First-principles data

Calculations on Cd3MnS3Se [Amm2] (+2% biaxial strain in the (001) plane) with DFT-LDA yield a net magnetization of 0.6 μB per atom.
With TPSS, we obtain for VO2 [Fm-3m] a net magnetization of 0.3 μB per atom.
With HSE06+D3, we obtain for orthorhombic Br [Cmce] (under 1 GPa) a computed band gap Eg of 2.8 eV.
With SevenNet-l3i5 (machine-learned potential), we obtain for Sc5Hf3O8 [R-3m] a mean atomic volume of 11 Å^3/atom.
With r2SCAN meta-GGA, we obtain for orthorhombic Ga2BaTe4 [Cccm] (at the lattice parameters of SrGa2Te4) an electron effective mass of 0.24 mₑ.
With HSE06 hybrid DFT, we obtain for orthorhombic Ag4RbFr3 [Pmmm] a computed band gap Eg of 0.0 eV.
With optB88-vdW, we obtain for wurtzite CdSe [P63mc] (-1.2% uniaxial strain along [1-100]) a hole effective mass (harmonic mean over directions) of 0.150 mₑ, a strain energy of 0.488 meV per atom and a uniaxial tensile stress (negative in compression) of -0.419 GPa. Measurements on unstrained CdSe (P63mc) find a hole mass of 0.6 m_e.
With r2SCAN+rVV10, we obtain for tetragonal ordered TaPtAl0.5In0.5 [P-4m2] a formation enthalpy of -0.6 eV atom⁻¹.
Calculations on Pb2HgO2Cl2 [C2/m] (+2.4% biaxial strain in the (010) plane) with DFT-LDA yield a mean atomic volume of 21 Å^3/atom.
With r2SCAN meta-GGA, we obtain for tetragonal HgInPd10Se2 [I4/mmm] (biaxially strained by +1% in the (001) plane) a mean atomic volume of 17 Å^3/atom.
Calculations on tetragonal Bi2NiRuTi2 [I-42d] (biaxially strained by -0.8% in the (001) plane) with r2SCAN+SOC yield a computed lowest direct bandgap of 0.621 eV.
With HSE06 hybrid DFT, we obtain for rhombohedral AlW6Ti [R-3m] a mean atomic volume of 16 Å^3/atom.